According to HSE06, tungsten thallium silicide (W<sub>9</sub>Tl<sub>2</sub>Si<sub>16</sub>) [C2] (middle one of the dopant pairs) has a calculated highest occupied to lowest unoccupied eigenvalue gap of 0.000 eV.
At the HSE06 level, the (100) facet of magnesium manganese copper sulfide (MgMnCu<sub>2</sub>S<sub>4</sub>) [I-42m] (13.3 Å slab) (remark: doubtful: it includes the strain energy of another functional's geometry) shows a surface energy of 0.32 J m-2.
At the LDA level, RbAgH2Br4 [I222] (remark: doubtful) shows a directional harmonic mean hole mass ⟨1/m<sub>h</sub>*⟩⁻¹ of 1.925 mₑ.
At the HSE06 level, nickel boride (Ni<sub>3</sub>B) [Cmcm] shows a density of states N(E) averaged over approximately E<sub>F</sub> ± 0.2 eV of 0.381 states/eV per atom.
According to HSE06, a neutral Sc vacancy (next to 4 Hf, 4 Mg and 4 Sc) in Mg3Sc4Hf [P4/mmm] (32-atom cell, from the pure elements) (remark: doubtful: it includes the strain energy of another functional's geometry) has an energy of formation of 2.02 eV.
According to HSE06, the (100) surface of HfTa2Ge2 [P4/mbm] (10.4 Å film) has a density of states N(E) averaged over approximately E<sub>F</sub> ± 0.2 eV of 0.527 states/eV per atom.
According to PBEsol, a neutral aluminum vacancy (site 2 of 2) in scandium aluminum silicide (ScAl<sub>2</sub>Si) [I-4m2] (36-atom cell, μ<sub>i</sub> = μ<sub>i</sub>(pure element)) (remark: doubtful) has an energy of formation of 2.08 eV.
According to r2SCAN+D3(BJ), sodium gold carbide (NaAuC<sub>2</sub>) [P4/mmm] has a calculated E<sub>g</sub> (direct) of 1.296 eV.
At the PBEsol level, the (10-10) surface of Y3Ag3Si2Ge [P-62m] (6.0 Å film) shows a surface energy of 1.66 J m-2.
At the r2SCAN level, a neutral Sc-on-Zn antisite in Sc4PdZnAl2 [R-3m] (32-atom cell) shows an average outward displacement of the defect's nearest neighbors of 0.117 Å and a max. displacement of host atoms of 0.125 Å.
According to PET-OMat-S (machine-learned potential), a phosphorus-on-sulfur substitution in titanium sulfide (Ti<sub>3</sub>S) [Cmcm] (1 out of 6) has a substitution energy of -0.01 eV.
At the PBEsol level, the intermetallic PtAgBi<sub>6</sub>(11-20) surface [R-3] (3.5 Å slab) shows an E<sub>vac</sub> − E<sub>F</sub> of 4.38 eV.